F-precovered Ir(211) (12.8 F per nm²) with adsorbed HCOO (supercell area of 1.09 nm²) was studied in rev-vdW-DF2, where its nearest surface Ir distance from adsorbate O equals 2.08 Å, its d_O–C of the adsorbed species equals 1.27 Å and its d_C–H of the adsorbed species equals 1.10 Å.